Calculated properties

## AuGaAl (space group #119), In on the Ga site (In_Ga), +4.5% biaxial strain in the (001) plane, 1/8 doping
LDA results
average DOS within approximately ±0.4 eV of the Fermi level: 0.294 states/eV per atom

## Ta2Nb4CN2 (space group #5)
PBEsol results
average DOS within approximately ±0.4 eV of the Fermi level: 0.361 states/eV per atom

## HfZr4TiN6 (space group Cm), S substituting for N (site 3 of 6), 1 in 18
r2SCAN+SOC results
average DOS within approximately ±0.4 eV of the Fermi level: 0.303 states/eV per atom

## LaPt5 (space group #191)
PBE results
average DOS within approximately ±0.4 eV of the Fermi level: 0.656 states/eV per atom

## MnFePd6 (space group #225), neutral Fe-site vacancy (V_Fe), periodic cell with 32 atoms
PBE results
average DOS within approximately ±0.4 eV of the Fermi level: 0.886 states/eV per atom
DOS spin polarization near E_F: -21.34 %
total spin magnetic moment of the cell: 32.67 μB
highest spin moment of any atom: 3.926 μB

## β-Nb2N (space group #162)
LDA results
average DOS within approximately ±0.4 eV of the Fermi level: 0.419 states/eV per atom

## ZrTi2N3 (space group #164)
rSCAN results
average DOS within approximately ±0.4 eV of the Fermi level: 0.380 states/eV per atom

## PdNiSi (space group #157), neutral antisite Ni on the Pd sublattice (Ni_Pd), periodic cell with 27 atoms
PBEsol results
average DOS within approximately ±0.4 eV of the Fermi level: 0.239 states/eV per atom